We ran HSE06 on wurtzite-derived Zn2PN3 and found that its n-type Fermi surface complexity factor N_v*K* from HSE06 is 1, its HSE06 electron effective mass along the lightest direction is 0.32 mₑ, its largest principal electron effective mass (HSE06) is 0.39 mₑ, its smallest HSE06-calculated vertical energy difference between the electron band and the next band near the CB edge is 1.89 eV, its assured n-type complexity factor calculated with the HSE06 hybrid functional is 1 and its assured conduction-band density of states effective mass at the HSE06 level is 0.34 mₑ.
We ran HSE06 on rhombohedral AlGeSe (space group R-3m) and found that its n-type Fermi surface complexity factor N_v*K* from HSE06 is 5.7, its HSE06 electron effective mass along the lightest direction is 0.47 mₑ, its largest principal electron effective mass (HSE06) is 0.78 mₑ, its smallest HSE06-calculated vertical energy difference between the electron band and the next band near the CB edge is 0.22 eV, its assured n-type complexity factor calculated with the HSE06 hybrid functional is 2.6 and its assured conduction-band density of states effective mass at the HSE06 level is 0.83 mₑ.
When tetragonal ZnCdGe2P4 (space group I-4) is calculated with HSE06, the n-type Fermi surface complexity factor N_v*K* from HSE06 is 2.1, the HSE06 electron effective mass along the lightest direction is 0.25 mₑ, the largest principal electron effective mass (HSE06) is 0.29 mₑ, the smallest HSE06-calculated vertical energy difference between the electron band and the next band near the CB edge is 0.22 eV, the assured n-type complexity factor calculated with the HSE06 hybrid functional is 1.2 and the assured conduction-band density of states effective mass at the HSE06 level is 0.23 mₑ.
When tetragonal Zn4SeS3 (space group I-42m) is calculated with HSE06, the n-type Fermi surface complexity factor N_v*K* from HSE06 is 1, the HSE06 electron effective mass along the lightest direction is 0.19 mₑ, the largest principal electron effective mass (HSE06) is 0.19 mₑ, the smallest HSE06-calculated vertical energy difference between the electron band and the next band near the CB edge is 1.06 eV, the assured n-type complexity factor calculated with the HSE06 hybrid functional is 1 and the assured conduction-band density of states effective mass at the HSE06 level is 0.19 mₑ.
We ran HSE06 on calcium-ferrite-type Ga2CaO4 (space group Pnma) and found that its n-type Fermi surface complexity factor N_v*K* from HSE06 is 1, its HSE06 electron effective mass along the lightest direction is 0.29 mₑ, its largest principal electron effective mass (HSE06) is 0.37 mₑ, its smallest HSE06-calculated vertical energy difference between the electron band and the next band near the CB edge is 1.36 eV, its assured n-type complexity factor calculated with the HSE06 hybrid functional is 1 and its assured conduction-band density of states effective mass at the HSE06 level is 0.32 mₑ.
When orthorhombic AlIn2P3 (space group Imm2) is calculated with HSE06, the n-type Fermi surface complexity factor N_v*K* from HSE06 is 1.1, the HSE06 electron effective mass along the lightest direction is 0.18 mₑ, the largest principal electron effective mass (HSE06) is 0.28 mₑ, the smallest HSE06-calculated vertical energy difference between the electron band and the next band near the CB edge is 0.51 eV, the assured n-type complexity factor calculated with the HSE06 hybrid functional is 0.9 and the assured conduction-band density of states effective mass at the HSE06 level is 0.14 mₑ.
When InAl3P4 (space group P-43m) is calculated with HSE06, the n-type Fermi surface complexity factor N_v*K* from HSE06 is 2.6, the HSE06 electron effective mass along the lightest direction is 0.44 mₑ, the largest principal electron effective mass (HSE06) is 0.44 mₑ, the smallest HSE06-calculated vertical energy difference between the electron band and the next band near the CB edge is 0.01 eV, the assured n-type complexity factor calculated with the HSE06 hybrid functional is 2.6 and the assured conduction-band density of states effective mass at the HSE06 level is 0.83 mₑ.
We ran HSE06 on β-GaN and found that its n-type Fermi surface complexity factor N_v*K* from HSE06 is 1, its HSE06 electron effective mass along the lightest direction is 0.20 mₑ, its largest principal electron effective mass (HSE06) is 0.20 mₑ, its assured n-type complexity factor calculated with the HSE06 hybrid functional is 1 and its assured conduction-band density of states effective mass at the HSE06 level is 0.20 mₑ.
When β-Ga2O3 (space group C2/m) is calculated with HSE06, the n-type Fermi surface complexity factor N_v*K* from HSE06 is 1, the HSE06 electron effective mass along the lightest direction is 0.27 mₑ, the largest principal electron effective mass (HSE06) is 0.28 mₑ, the assured n-type complexity factor calculated with the HSE06 hybrid functional is 1, the assured conduction-band density of states effective mass at the HSE06 level is 0.27 mₑ and the minimum vertical separation between the two lowest conduction bands near the CBM (HSE06, up to 5 eV) is 3.39 eV.
We ran HSE06 on forsterite (Mg2SiO4) (space group Pnma) and found that its n-type Fermi surface complexity factor N_v*K* from HSE06 is 1, its HSE06 electron effective mass along the lightest direction is 0.42 mₑ, its largest principal electron effective mass (HSE06) is 0.44 mₑ, its smallest HSE06-calculated vertical energy difference between the electron band and the next band near the CB edge is 1.61 eV, its assured n-type complexity factor calculated with the HSE06 hybrid functional is 1 and its assured conduction-band density of states effective mass at the HSE06 level is 0.42 mₑ.
When orthorhombic SnBaS3 (space group Pnma) is calculated with HSE06, the n-type Fermi surface complexity factor N_v*K* from HSE06 is 2.9, the HSE06 electron effective mass along the lightest direction is 0.33 mₑ, the largest principal electron effective mass (HSE06) is 1.71 mₑ, the smallest HSE06-calculated vertical energy difference between the electron band and the next band near the CB edge is 0.00 eV, the assured n-type complexity factor calculated with the HSE06 hybrid functional is 2.9 and the assured conduction-band density of states effective mass at the HSE06 level is 1.45 mₑ.
We ran HSE06 on monoclinic Mg2Ge2AsP3 (space group C2) and found that its n-type Fermi surface complexity factor N_v*K* from HSE06 is 1.4, its HSE06 electron effective mass along the lightest direction is 0.34 mₑ, its largest principal electron effective mass (HSE06) is 0.40 mₑ, its smallest HSE06-calculated vertical energy difference between the electron band and the next band near the CB edge is 0.15 eV, its assured n-type complexity factor calculated with the HSE06 hybrid functional is 1 and its assured conduction-band density of states effective mass at the HSE06 level is 0.36 mₑ.